Within MACE-MPA-0 (machine-learned potential), PdKCsH₂ (No. 107) is found to have a G_Hill of 4.67 GPa, a Hill Young's modulus E_H of 12.62 GPa, a C11 of 26.59 GPa, a C12 of 14.52 GPa, a C13 of 7.28 GPa and a C33 of 20.21 GPa. Within PET-OMAD-S (machine-learned potential), cubic Ca₃PCl₃ is found to have a G_Hill of 30.05 GPa, a Hill Young's modulus E_H of 73.48 GPa, a C11 of 105.3 GPa, a C12 of 13.54 GPa, a C44 of 22.49 GPa and a Poisson's ratio (Hill) of 0.223. ordered Y₂PTe₀.₅Se₀.₅ (No. 12) was studied in PET-MAD-S 1.6 (machine-learned potential), where its G_Hill equals 42.33 GPa, its Hill Young's modulus E_H equals 104.5 GPa, its highest phonon frequency at q = 0 for the cell used in the calculation equals 306.0 cm⁻¹, its enthalpy of mixing ΔH_mix from the P63/mmc end members Y₂PTe and Y₂PSe equals 10.70 meV atom⁻¹, its Poisson's ratio (Hill) equals 0.234 and its longitudinal sound speed in the polycrystalline material equals 4.863 km/s. Mo₂Nb₃HfN₆ (No. 156) was studied in PET-OMAD-S (machine-learned potential), where its G_Hill equals 152.4 GPa, its Hill Young's modulus E_H equals 391.2 GPa, its C11 equals 488.0 GPa, its C12 equals 202.5 GPa, its C13 equals 205.0 GPa and its C33 equals 504.0 GPa. Within GGA-PBEsol, Hf5Fe4Zn (P4/mmm) is found to have a G_Hill of 74.99 GPa, a Hill Young's modulus E_H of 196.2 GPa, a C11 of 302.1 GPa, a C12 of 111.5 GPa, a C13 of 112.0 GPa and a C33 of 260.3 GPa. Within EAM (force field), Mo₂WTa (No. 44) is found to have a G_Hill of 113.3 GPa, a Hill Young's modulus E_H of 296.2 GPa, a Poisson's ratio (Hill) of 0.307, a longitudinal sound speed in the polycrystalline material of 5.349 km/s, an isotropic aggregate V_S of 2.824 km/s and a Θ_D (elastic) of 371.0 K. Sn₄Cu (No. 68) was studied in MACE-MPA-0 (machine-learned potential), where its G_Hill equals 9.48 GPa, its Hill Young's modulus E_H equals 26.71 GPa, its highest phonon frequency at q = 0 for the cell used in the calculation equals 136.0 cm⁻¹, its Poisson's ratio (Hill) equals 0.409, its longitudinal sound speed in the polycrystalline material equals 2.915 km/s and its isotropic aggregate V_S equals 1.143 km/s. ordered Sr₀.₅Ca₀.₅Pt₃Ga₂ (No. 191) was studied in r2SCAN meta-GGA, where its G_Hill equals 71.93 GPa, its Hill Young's modulus E_H equals 185.3 GPa, its C11 equals 236.2 GPa, its C12 equals 82.05 GPa, its C13 equals 100.1 GPa and its C33 equals 285.8 GPa. PtLa₂Si₂ (No. 12) was studied in SevenNet-0 (machine-learned potential), where its G_Hill equals 20.87 GPa, its Hill Young's modulus E_H equals 57.39 GPa, its Poisson's ratio (Hill) equals 0.375, its longitudinal sound speed in the polycrystalline material equals 3.755 km/s, its isotropic aggregate V_S equals 1.681 km/s and its Θ_D (elastic) equals 196.3 K. PtNb₅ (No. 65) was studied in MACE-MPA-0 (machine-learned potential), where its G_Hill equals 57.52 GPa, its Hill Young's modulus E_H equals 157.6 GPa, its Poisson's ratio (Hill) equals 0.370, its longitudinal sound speed in the polycrystalline material equals 5.197 km/s, its isotropic aggregate V_S equals 2.361 km/s and its Θ_D (elastic) equals 304.1 K. ordered Ta₀.₂₅Nb₀.₇₅PtSi (No. 6) was studied in PET-OMat-S (machine-learned potential), where its G_Hill equals 88.02 GPa, its Hill Young's modulus E_H equals 232.4 GPa, its highest phonon frequency at q = 0 for the cell used in the calculation equals 412.1 cm⁻¹, its enthalpy of mixing ΔH_mix from the Pnma end members NbPtSi and TaPtSi equals -1.976 meV atom⁻¹, its Poisson's ratio (Hill) equals 0.320 and its longitudinal sound speed in the polycrystalline material equals 5.227 km/s. PtTeSeS3 (P-1) was studied in r²SCAN+rVV10, where its G_Hill equals 18.58 GPa, its Hill Young's modulus E_H equals 47.63 GPa, its enthalpy of mixing ΔH_mix from the C2/m end members PtTeSe₄ and PtTeS₄ equals -1.268 meV atom⁻¹ and its Poisson's ratio (Hill) equals 0.282. InGaSe3 (Cc) was studied in PET-OMat-S (machine-learned potential), where its G_Hill equals 14.38 GPa, its Hill Young's modulus E_H equals 35.55 GPa, its Poisson's ratio (Hill) equals 0.236, its longitudinal sound speed in the polycrystalline material equals 2.918 km/s, its isotropic aggregate V_S equals 1.716 km/s and its Θ_D (elastic) equals 185.0 K. ordered Hf₀.₅Ti₁.₅Al (No. 164) was studied in PET-MAD-S 1.6 (machine-learned potential), where its G_Hill equals 65.51 GPa, its Hill Young's modulus E_H equals 165.3 GPa, its C11 equals 206.7 GPa, its C12 equals 86.29 GPa, its C13 equals 57.81 GPa and its C33 equals 223.6 GPa. Y2SnTe4 (C2/m) was studied in PET-MAD-S 1.6 (machine-learned potential), where its G_Hill equals 15.56 GPa, its Hill Young's modulus E_H equals 39.46 GPa, its Poisson's ratio (Hill) equals 0.268, its longitudinal sound speed in the polycrystalline material equals 3.030 km/s, its isotropic aggregate V_S equals 1.706 km/s and its Θ_D (elastic) equals 171.4 K. Within GGA-PBEsol, VTaNa₂Se₄ (No. 187) is found to have a G_Hill of 43.69 GPa, a Hill Young's modulus E_H of 107.9 GPa, a C11 of 140.3 GPa, a C12 of 38.92 GPa and a C13 of 34.51 GPa.